crystal, space group, case, method, result
cubic CuHf15C6N10, No. 229, treated as non-magnetic, r²SCAN, cell volume per atom 11.9 Å3/atom
tetragonal YBiO4, No. 125, -, HSE06+D3, calculated energy band gap 2.61 eV